Computed values

Crystal; System; Functional; Remark; Trap energy ET − EV for the 0/-1 transition, with respect to the Si0.75Ge0.25 valence band [eV]; Trap energy ET − EV for the -1/-2 transition, with respect to the Si0.75Ge0.25 valence band [eV]
a Ge vacancy near the interface of SiO2 on Si0.75Ge0.25(110) strained to Si; 4.6 Å into the Si0.75Ge0.25 from interface 2, at a site bonded to 4 Si; DFT-r2SCAN; "one site in one model; one charge is only metastable; a nearby site is lower; a lower state of another sort isn't counted; includes a wider rearrangement of the stack; the carrier is trapped on other atoms nearby; its rebonding leaves an atom further out short of a bond; the same calculation in HSE06 missed its lab check"; 1.60; -1.32